{"formula": "(NO)(BrF4)", "sg": "I4cm", "xc": "r2SCAN+rVV10", "electron density of states mass [m_e]": 5.3, "effective density of conduction states at 300 K [per cm³]": 3.1e+20, "distance to the next conduction band [eV]": 0.00, "hole mass [m_e]": 11, "hole density of states mass [m_e]": 20, "effective density of valence states at 300 K [per cm³]": 2.2e+21}